Calculated properties

* Si on Ga's site with added H near the interface of pseudomorphic Al0.25Ga0.75N on GaN(0001), depth 3.6 Å in the GaN, Ga-polar (0001) face against Al0.25Ga0.75N, interface 1: HISS (remark: one site in one model; the passivant doesn't stay bonded at the defect; not checked against measurements) binding energy (positive if bound) relative to a free H atom (charge +1 before and after) -0.92 eV, binding energy (positive if bound) relative to a free H atom (Fermi level at the VBM of GaN) 3.10 eV, binding energy (positive if bound) relative to a free H atom (Fermi level at mid-gap of GaN) 1.08 eV
* magnesium on the gallium site with added hydrogen near the interface of a-HfO2 on a-InGa3Zn2O8, 2.9 Å into the a-InGa3Zn2O8 from interface 1: HISS (remark: one site in one model; its depth differs with its charge; not checked against measurements) binding energy (positive if bound) relative to a free H atom (Fermi level at the VBM of amorphous InGa3Zn2O8) 6.45 eV
* N_O accompanied by added H near the interface of an a-SiO2 layer on a-InGaZnO4 (model #2), 3.5 Å into the a-InGaZnO4 from interface 2: r²SCAN (remark: one site in one model; includes a wider rearrangement of the stack; the passivant doesn't stay bonded at the defect; not checked against measurements) binding energy (positive if bound) relative to a free H atom (charge +1 before and after) 5.00 eV
* C dangling bond (backed by three Si) with added H near the interface of nitrided SiO2 on 4H-SiC(11-20), d = 0.8 Å into 4H-SiC from interface 1: r²SCAN (remark: one site in one model; a lower structure may be missing; the same calculation in HSE06 missed its lab check) binding energy (positive if bound) relative to a free H atom (charge 0 before and after) 4.45 eV, binding energy (positive if bound) relative to a free H atom (Fermi level at the VBM of 4H-SiC) 4.45 eV, binding energy (positive if bound) relative to a free H atom (Fermi level at mid-gap of 4H-SiC) 4.37 eV, binding energy (positive if bound) relative to a free H atom (Fermi level at the CBM of 4H-SiC) 3.07 eV
* nitrogen dangling bond with two Si neighbours and one Al neighbour plus an added H atom, near the interface of Si3N4 grown on the polar faces of Al0.25Ga0.75N, 1.1 Å inside a-Si3N4, from interface 1, the metal face (0001) of Al0.25Ga0.75N against Si3N4: r²SCAN (remark: one site in one model; a lower structure may be missing; not checked against measurements) binding energy (positive if bound) relative to a free H atom (Fermi level at mid-gap of Al0.25Ga0.75N) 3.60 eV, binding energy (positive if bound) relative to a free H atom (Fermi level at the CBM of Al0.25Ga0.75N) 2.15 eV
* nitrogen vacancy with an added hydrogen atom near the interface of Si3N4 deposited on the polar faces of GaN, depth 6.0 Å in the GaN, N-polar (000-1) face against Si3N4, interface 2: HSE (remark: one site in one model; not checked against measurements) binding energy (positive if bound) relative to a free H atom (charge +1 before and after) 1.16 eV, binding energy (positive if bound) relative to a free H atom (charge 0 before and after) 2.28 eV, binding energy (positive if bound) relative to a free H atom (charge -1 before and after) 1.77 eV, binding energy (positive if bound) relative to a free H atom (Fermi level at the CBM of GaN) 2.26 eV
* H-decorated V_O near the interface between amorphous SiO2 and monolayer MoS2, 1.8 Å into the a-SiO2 from interface 1: HISS (remark: one site in one model; includes a wider rearrangement of the stack; not checked against measurements) binding energy (positive if bound) relative to a free H atom (charge +1 before and after) 4.26 eV, binding energy (positive if bound) relative to a free H atom (charge 0 before and after) 1.95 eV, binding energy (positive if bound) relative to a free H atom (Fermi level at the VBM of monolayer MoS2) 3.08 eV, binding energy (positive if bound) relative to a free H atom (Fermi level at the CBM of monolayer MoS2) 1.95 eV
* S on Si's site with added H near the interface of HfO2/SiO2 on Si0.75Ge0.25(001) strained to Si, 2.5 Å into the Si0.75Ge0.25 from interface 1, the upper (001) face of Si0.75Ge0.25 against SiO2: HSE (remark: one site in one model; not checked against measurements) binding energy (positive if bound) relative to a free H atom (charge 0 before and after) 2.71 eV